Computed values

1. YRu (space group P63/mmc): optB88-vdW calculated E_g 0.0 eV
2. MgCd3SeTe3 (space group #156), -1.5% axial strain in the [11-20] direction: rMS-RPBEl calculated E_g 0.8 eV
3. Mo3W5 (space group #5), in the Nb3W5 lattice: HSE06 calculated E_g 0.0 eV
4. Pt9CdIn2 (space group #164): PBEsol+SOC calculated E_g 0.0 eV